First-principles data

freestanding HfO$_{2}$ membrane with (001) faces and 6 cation layers, derived from the polar oIII polymorph (Pca2_1), polar axis [001], 1×2 slab with 2 OH⁻ added to the positively poled face and 2 H⁺ to the negatively poled face, 2 Hf replaced by Sc and 1 O removed per 52 Å² cell, Sc in the outermost cation layer of the positively poled face / r2SCAN+rVV10 (remark: this method missed its lab check) / segregation energy from the film's middle (negative if favorable): -0.056 eV per Sc